Calculated properties

Y2Sc4InN7 (I4mm)
functional: DFT-r2SCAN
remark: doubtful: it includes the strain energy of another functional's geometry
formation enthalpy: -1.8 eV atom⁻¹

tetragonal RuRe2B2 (P4/mbm, No. 127)
functional: DFT (LDA)
remark: doubtful: it includes the strain energy of another functional's geometry
formation enthalpy: -0.1 eV atom⁻¹

rhombohedral Al7PAs6 (R3, No. 146)
functional: PET-MAD-S 1.6 (machine-learned potential)
formation enthalpy: -0.6 eV atom⁻¹

hexagonal Pt3NaB (P6/mmm, No. 191)
functional: DFT-r2SCAN
formation enthalpy: -0.5 eV atom⁻¹

orthorhombic CdPbO2 (Pmma, No. 51)
functional: r²SCAN+rVV10
remark: doubtful: it includes the strain energy of another functional's geometry
formation enthalpy: -1.2 eV atom⁻¹

trigonal CoYTeSe (P3m1, No. 156)
functional: DFT (LDA)
formation enthalpy: -0.9 eV atom⁻¹

inverse perovskite InLu3N
functional: SevenNet-l3i5 (machine-learned potential)
formation enthalpy: -1.0 eV atom⁻¹

tetragonal GaIn2P3 (I-4m2, No. 119)
functional: DFT-r2SCAN
remark: doubtful: it includes the strain energy of another functional's geometry
formation enthalpy: -0.4 eV atom⁻¹

tetragonal Ni2PtFe3 (P4/mmm, No. 123)
functional: DFT-PBE
formation enthalpy: -0.1 eV atom⁻¹

cubic PbInNa2 (F-43m, No. 216)
functional: SevenNet-l3i5 (machine-learned potential)
formation enthalpy: -0.2 eV atom⁻¹

hexagonal Al6N5P (P-6m2, No. 187)
functional: PET-OMat-S+D3(BJ) (machine-learned potential)
formation enthalpy: -0.3 eV atom⁻¹

tetragonal Zn2HfGe (P4/mmm, No. 123)
functional: DFT-r2SCAN
formation enthalpy: -0.3 eV atom⁻¹

MoFeIn (I4mm)
functional: DFT-PBEsol
formation enthalpy: 0.2 eV atom⁻¹

monoclinic ordered Ge0.5Si2.5N4 (Pm, No. 6)
functional: DFT-r2SCAN
formation enthalpy: -1.1 eV atom⁻¹

monoclinic Rb2Sb2Co2O7 (C2/m, No. 12)
functional: PBE+U
formation enthalpy: -1.7 eV atom⁻¹

cubic Fe4ScLa (F-43m, No. 216)
functional: SevenNet-0 (machine-learned potential)
formation enthalpy: -0.1 eV atom⁻¹

monoclinic NbTaVO6 (C2/m, No. 12)
functional: DFT-PBE
remark: doubtful: it includes the strain energy of another functional's geometry
formation enthalpy: -2.6 eV atom⁻¹

rhombohedral Sn2CoAgNi4 (R3m, No. 160)
functional: PET-OMat-S (machine-learned potential)
formation enthalpy: 0.0 eV atom⁻¹

InGaAlP3 (C2221)
functional: DFT-PBEsol
formation enthalpy: -0.4 eV atom⁻¹

orthorhombic ordered Sn0.75Ge0.25O2 (Pmm2, No. 25)
functional: DFT-PBEsol
remark: doubtful: it includes the strain energy of another functional's geometry
formation enthalpy: -1.7 eV atom⁻¹

tetragonal CuNaTe (P4/nmm, No. 129)
functional: DFT-r2SCAN
formation enthalpy: -0.6 eV atom⁻¹

trigonal BiMgKH6 (P3m1, No. 156)
functional: DFT-PBEsol
formation enthalpy: 0.1 eV atom⁻¹

orthorhombic Si2GeO6 (C222, No. 21)
functional: MACE-MPA-0+D3(BJ) (machine-learned potential)
formation enthalpy: -2.6 eV atom⁻¹

Li2Mg4CoAu (R-3m)
functional: DFT-PBEsol
formation enthalpy: -0.2 eV atom⁻¹